DFT results

At the r2SCAN level, VPd2Ag (P4/mmm, tetragonal) shows a logarithmic volume derivative of the magnetic moment of 1.74 and a hydrostatic bulk modulus of 144 GPa.
At the r2SCAN level, Ca2La2Ru (P4/mmm, tetragonal) shows an optical absorption per unit volume of a small spherical particle in water between 400 and 700 nm of 28 μm²/μm³ and an optical absorption per unit volume of a small spherical particle in water between 700 and 1350 nm of 6.3 μm²/μm³.
According to r2SCAN, GaRuF6 (R-3, rhombohedral) has a rate of change of the band gap with pressure of -9.4 meV/GPa, a calculated band-gap deformation potential dE_g/d ln V of 0.42 eV, a calculated volume deformation potential of the minimum direct band gap of 0.39 eV, a logarithmic volume derivative of the magnetic moment of 0.13 and a hydrostatic bulk modulus of 44.4 GPa.
At the r²SCAN+rVV10 shifted to the HSE06 gap level, Ba5Bi3O (I4/mcm) shows a calculated onset–gap separation (E_onset − E_gap) of 0.21 eV, a lowest photon energy with direct absorption coefficient α_dir ≥ 10 μm⁻¹ of 0.73 eV, an α at 589 nm (direct transitions only) of 23 per μm and an ideal PCE at 0.5 μm absorber thickness (direct transitions only) of 9.8 %.
According to r²SCAN+U, CuCr4O12 (C2, monoclinic) has a Cu-3d N(EF) per eV per Cu atom of 0.027, a Cr-3d N(EF) per eV per Cr atom of 0.071 and an O-2p N(EF) per eV per O atom of 0.025.
According to r²SCAN+rVV10, NpOCl (R-3m, rhombohedral) has a valence-band hole effective mass within the ab plane of 7.4 m_e and a mh* (∥ c) of 45 m_e.
At the r²SCAN+rVV10 level, C21H30AuF6Sb (R3, rhombohedral) shows an in-plane (ab) electron effective mass of 2.9 m_e and a me* along c of 3.8 m_e.
According to r2SCAN, Ni3AgO (Pm-3m) has a bare Drude plasma energy of 3.11 eV, a percentage of solar radiation absorbed by an opaque slab of 52 %, a luminous transmittance of a 10 nm thick film of 35 % and a mean imaginary dielectric constant ε₂ due to interband transitions at wavelengths of 800 to 2500 nm of 20.
At the r2SCAN level, Mg8RuAg2 (C2/m, monoclinic) shows a Ru-4d N(EF) per eV per Ru atom of 0.97 and an Ag-4d N(EF) per eV per Ag atom of 0.022.
At the r²SCAN+U level, Rb3La2CeO6 (C2/m, monoclinic) shows an electron DOS effective mass of 1.0 m_e, a CB effective density of states at 300 K of 2.7e+19 cm⁻³, a splitting between the lowest CB and the next like-spin CB of 0.60 eV, an energy of the opposite-spin conduction band minimum above the CBM of 0.05 eV, an effective hole mass for density of states calculations of 19 m_e and an effective density of states in the valence band at 300 K of 2.1e+21 cm⁻³.
According to r²SCAN+rVV10, Ba3CeS7 (Imm2, orthorhombic) has an electron DOS effective mass of 27 m_e, a CB effective density of states at 300 K of 3.6e+21 cm⁻³, an energy separation between the two lowest conduction bands of 0.00 eV, a hole effective mass of 2.3 m_e, an effective hole mass for density of states calculations of 3.2 m_e and an effective density of states in the valence band at 300 K of 1.5e+20 cm⁻³.
At the r²SCAN+rVV10 level, RbLiTlCl3 (P21/m) shows an average electron effective mass of 1.00 m_e.
At the r2SCAN level, Ba3Rh2IrO9 (R-3m, rhombohedral) shows a density of states at the Fermi energy of 0.41 per eV per atom.
According to r2SCAN, Y2Si4CN6 (P2_1/c, monoclinic) has an occupation n_4d per Y atom of 1.3, a normalized first moment of the occupied Y 4d projected density of states about the VBM of -2.57 eV, an occupation n_3p per Si atom of 1.3, a normalized first moment of the occupied Si 3p projected density of states about the VBM of -4.45 eV, an occupation n_2p per C atom of 3.9 and a normalized first moment of the occupied C 2p projected density of states about the VBM of -2.93 eV.
At the r²SCAN+U shifted to the HSE06 gap level, Y2CoRuO6 (P21/c) shows a calculated onset–gap separation (E_onset − E_gap) of 0.03 eV, a lowest photon energy with direct absorption coefficient α_dir ≥ 10 μm⁻¹ of 3.08 eV, an α at 589 nm (direct transitions only) of 3.8 per μm and an ideal PCE at 0.5 μm absorber thickness (direct transitions only) of 21.4 %.
According to r²SCAN+rVV10, CuAlGeTe4 (I-4, tetragonal) has a ⟨q_Bader⟩(Cu) of 0.21 e, a ⟨q_Bader⟩(Al) of 1.96 e, a ⟨q_Bader⟩(Ge) of 0.42 e and a ⟨q_Bader⟩(Te) of -0.65 e.